First-principles data

a free-standing (001) film of 6 cation layers cut from tetragonal (P42/nmc) Hf0.5Zr0.5O2, indexed on a 3.6 × 3.6 × 5.2 Å cell, Hf and Zr in alternate planes, at -1.5% biaxial strain, bare by r2SCAN+rVV10 (remark: not checked against measurements) → mean cation Bader charge Q$_B$ in cation layer 1 from the surface, averaged over the upper and lower faces 2.59 e, mean cation Bader charge Q$_B$ in cation layer 2 from the surface, averaged over the upper and lower faces 2.66 e, mean cation Bader charge Q$_B$ in cation layer 3 from the surface, averaged over the upper and lower faces 2.66 e
a free-standing (011) film of 5 cation layers cut from polar orthorhombic (Pmn21) HfO2, indexed on a 3.4 × 5.1 × 3.8 Å cell, with 2 H2O taken up on each face per 43 Å² cell, faces named by its polarization as cut by r2SCAN+rVV10 (remark: not checked against measurements; the film left that phase as it relaxed, and what it became depends on the search) → cation Bader charge averaged over cation layer 1 (layer 1 at the positive polar face) 2.66 e, cation Bader charge averaged over cation layer 2 (layer 1 at the positive polar face) 2.66 e, cation Bader charge averaged over cation layer 3 (layer 1 at the positive polar face) 2.66 e, cation Bader charge averaged over cation layer 4 (layer 1 at the positive polar face) 2.66 e, cation Bader charge averaged over cation layer 5 (layer 1 at the positive polar face) 2.65 e
Pca2_1 ZrO$_2$ (001) slab in vacuum (6 cation layers), polar axis [001], adsorbed species: OH⁻ (positive face) and H⁺ (negative face), 1 each per 27 Å² by r2SCAN+rVV10 (remark: not checked against measurements) → cation Bader charge averaged over cation layer 1 (layer 1 at the positive polar face) 2.64 e, cation Bader charge averaged over cation layer 2 (layer 1 at the positive polar face) 2.68 e, cation Bader charge averaged over cation layer 3 (layer 1 at the positive polar face) 2.68 e, cation Bader charge averaged over cation layer 4 (layer 1 at the positive polar face) 2.68 e, cation Bader charge averaged over cation layer 5 (layer 1 at the positive polar face) 2.68 e, cation Bader charge averaged over cation layer 6 (layer 1 at the positive polar face) 2.63 e
a free-standing (01-11) film of 6 cation layers cut from hexagonal (P-3m1) La2O3, indexed on a 3.9 × 3.9 × 6.1 Å cell, 2×1 cell, with 1 × (O replaced by 2 F) on each face per 55 Å² cell by r2SCAN+rVV10 (remark: not checked against measurements) → mean cation Bader charge Q$_B$ in cation layer 1 from the surface, averaged over the upper and lower faces 2.12 e, mean cation Bader charge Q$_B$ in cation layer 2 from the surface, averaged over the upper and lower faces 2.08 e, mean cation Bader charge Q$_B$ in cation layer 3 from the surface, averaged over the upper and lower faces 2.08 e